DFT results

Crystal; System; Functional; Remark; Result
the reaction CH2CHCC* → CHCHCC* + H* on Cu(111); -; optB88-vdW//rev-vdW-DF2; not checked against measurements; reaction energy (each species adsorbed separately) 0.68 eV
otherwise H-covered Si(001)-2×1; "reaction SnCl4(g) → SnCl3* + Cl* (dissociative adsorption; SnCl3 goes to the Ge atom and Cl to the Si atom) at neighbouring atoms of two dimers in one row (bare Si and bare Ge), 2.36 nm² cell"; r2SCAN+rVV10; "this method missed its lab check on barriers; no saddle was found; the barrier from the intact adsorbed state is unknown"; activation barrier (from the start of the path) 0.00 eV
(2×1) phase of H-covered Si(001); reaction H* + H* → H2(g) (recombinative desorption) at neighbouring atoms of two dimers in one row (Si-H and C-H), A = 2.36 nm² per surface cell; transition-state theory on HSE06-D3(BJ)//r2SCAN+rVV10 with a ωB97M-V cluster correction; r2SCAN+rVV10 missed its lab check on barriers; "log10 of the rate constant of crossing the barrier in s⁻¹ (400 °C) -12.6; log10 of the rate constant of crossing the barrier in s⁻¹ (600 °C) -6.5; log10 of the rate constant of crossing the barrier in s⁻¹ (800 °C) -2.8; log10 of the rate constant of crossing the barrier in s⁻¹ (1000 °C) -0.1"
splitting of chemisorbed SiH2 into adsorbed SiH and a hydrogen adatom on Si-terminated Mo3Si(110); -; harmonic transition-state theory on rev-vdW-DF2; this method missed its lab check on barriers; "log10 of the forward rate constant in s⁻¹ (200 °C) 10.7; log10 of the forward rate constant in s⁻¹ (300 °C) 11.2; log10 of the forward rate constant in s⁻¹ (400 °C) 11.5"